Simulation summary

Task: estimate the RPBE result for a (113) slab of Cu15Pt8Li in No. 69 (remark: on the LiPt4Cu7 side of (113), O next to Cu and Li, H to Pt).
Answer: barrier to splitting gaseous H2O in RPBE 0.44 eV, barrier to splitting adsorbed H2O in RPBE 0.80 eV and transition-state energy for splitting H2O in RPBE 0.44 eV

Q: What does RPBE give for the (101) surface of CuZn2AlS4 in I-42m (remark: on (101), with the saddle 0.16 eV below the gas)?
A: The barrier to splitting gaseous H2O in RPBE is 0.00 eV.

Task: estimate the RPBE result for the (001) surface of V24Si24SbAs22Te in P4mm (remark: on the As side of (001), O next to V, H to As).
Answer: barrier to splitting gaseous H2O in RPBE 1.31 eV, transition-state energy for splitting H2O in RPBE 1.31 eV and energy of H2O's fragments side by side in RPBE 0.98 eV

Task: estimate the RPBE result for a (301) slab of AlPt8 in No. 139 (remark: on (301), O next to Al, H to Pt).
Answer: barrier to splitting gaseous H2O in RPBE 0.11 eV, barrier to splitting adsorbed H2O in RPBE 0.49 eV, transition-state energy for splitting H2O in RPBE 0.11 eV and energy of H2O's fragments side by side in RPBE -0.21 eV

Task: estimate the RPBE result for a (111) slab of Ir7Ni in No. 225 (remark: on the NiIr3 side of (111), next to Ir).
Answer: barrier to splitting gaseous H2O in RPBE 0.69 eV, transition-state energy for splitting H2O in RPBE 0.69 eV and energy of H2O's fragments side by side in RPBE 0.20 eV

Task: estimate the RPBE result for the (0001) surface of CaNi5Pt42 in P-3m1 (remark: on the CaPt3 side of (0001), O next to Ca, H to Pt).
Answer: barrier to splitting gaseous H2O in RPBE 0.03 eV, barrier to splitting adsorbed H2O in RPBE 0.57 eV and transition-state energy for splitting H2O in RPBE 0.03 eV

Q: What does RPBE give for the (100) surface of AgMg8Cd7Te16 in Pm (remark: on the first side of (100), O next to Mg, H to Te)?
A: The barrier to splitting gaseous H2O in RPBE is 0.90 eV, the barrier to splitting adsorbed H2O in RPBE is 1.15 eV, the transition-state energy for splitting H2O in RPBE is 0.90 eV and the energy of H2O's fragments side by side in RPBE is 0.15 eV.

Task: estimate the RPBE result for a (0001) slab of GeAs in No. 160 (remark: on the first side of (0001), O next to Ge, H to As).
Answer: barrier to splitting gaseous H2O in RPBE 1.20 eV, transition-state energy for splitting H2O in RPBE 1.20 eV and energy of H2O's fragments side by side in RPBE 0.48 eV

Task: estimate the RPBE result for a (001) slab of Cd2Pd5Th in No. 139 (remark: on the first side of (001), O next to Cd, H to Pd).
Answer: barrier to splitting gaseous H2O in RPBE 0.97 eV, barrier to splitting adsorbed H2O in RPBE 1.16 eV, transition-state energy for splitting H2O in RPBE 0.97 eV and energy of H2O's fragments side by side in RPBE 0.33 eV

Task: estimate the RPBE result for a (0001) slab of Pb2Zr3C2 in No. 164 (remark: on (0001), next to Pb).
Answer: barrier to splitting gaseous H2O in RPBE 1.84 eV, transition-state energy for splitting H2O in RPBE 1.84 eV and energy of H2O's fragments side by side in RPBE 1.50 eV

Task: estimate the RPBE result for a (001) slab of Al4In2Ru3Co3 in No. 123 (remark: on the first side of (001), O next to Co and In, H to Co and Ru).
Answer: barrier to splitting gaseous H2O in RPBE 0.87 eV, transition-state energy for splitting H2O in RPBE 0.87 eV and energy of H2O's fragments side by side in RPBE -0.27 eV

Q: What does RPBE give for a (001) slab of NiSc2As in No. 59 (remark: on the first side of (001), O next to Sc, H to As and Sc)?
A: The barrier to splitting gaseous H2O in RPBE is 0.47 eV, the barrier to splitting adsorbed H2O in RPBE is 0.86 eV, the transition-state energy for splitting H2O in RPBE is 0.47 eV and the energy of H2O's fragments side by side in RPBE is 0.24 eV.